Computed values

formula & symmetry & system & functional & remark & result \\
\hline
cubic SnHfO3 & - & - & GGA-PBEsol & doubtful & mean nearest-neighbour distance 2.217 Å; average of the 6 shortest interatomic distances from the Hf site 2.047 Å \\
monoclinic Nb3ZrCN3 & Pm & under biaxial strain of +2.4% in the (001) plane, other dimensions fixed & GGA-PBEsol & - & mean nearest-neighbour distance 2.225 Å; shortest Zr–neighbor distance in the first coordination shell 2.278 Å; longest Zr–neighbour distance in the first coordination sphere 2.324 Å \\